Calculations on the (11-20) face of Mn3TeO6 (space group R-3, no. 148) with r²SCAN+U (remark: perhaps lowered by a distortion) yield a surface energy σ of 0.97 J/m².
With r²SCAN+rVV10, we obtain for the (201) face of intermetallic Cs4Au (space group Cmmm, no. 65) a surface energy σ of 0.12 J/m².
Calculations on the (21-34) surface of Y3BiO6 (space group R-3) with r²SCAN yield a surface energy σ of 0.95 J/m².
With r²SCAN+rVV10, we obtain for the (2-1-11) surface of Sc6O (space group P-31m) a surface energy σ of 1.36 J/m².
With r²SCAN, we obtain for the (110) surface of PtSnSe (space group P213) a surface energy σ of 1.07 J/m².
Calculations on the (310) face of TlNbOI4 (space group C2, no. 5) with r²SCAN+rVV10 yield a surface energy σ of 0.26 J/m².
With r²SCAN, we obtain for the (001) face of WRu3Si2 (tungsten ruthenium silicide) (space group P4/mmm, no. 123) a surface energy σ of 2.47 J/m².
With r²SCAN, we obtain for the (101) face of Ba3InAs3 (barium indium arsenide) (space group Pnma, no. 62) a surface energy σ of 0.47 J/m².
Calculations on the (100) face of intermetallic La3NiPt (space group P21/m, no. 11) with r²SCAN yield a surface energy σ of 0.61 J/m².
Calculations on the (011) surface of K2WO4 (space group Pnma) with r²SCAN+rVV10 yield a surface energy σ of 0.41 J/m².
Calculations on the (113) face of orthorhombic Cr2B with r²SCAN yield a surface energy σ of 3.31 J/m².
Calculations on the (213) face of intermetallic Ti2RhAl (space group I4/mmm, no. 139) with r²SCAN yield a surface energy σ of 1.98 J/m².
Calculations on the (112) surface of Mg3RhSn (space group Cmcm) with PBEsol yield a surface energy σ of 1.04 J/m².
Calculations on the (0001) face of intermetallic MoPd3 (space group R-3m, no. 166) with r²SCAN+rVV10 yield a surface energy σ of 1.75 J/m².
Calculations on the (10-1) surface of Hg8Zn3TiTe12 (space group P1) with r²SCAN+rVV10 yield a surface energy σ of 0.35 J/m².
With r²SCAN+rVV10, we obtain for the (100) surface of PdAl31Bi16Sb16 (space group C2) a surface energy σ of 0.77 J/m².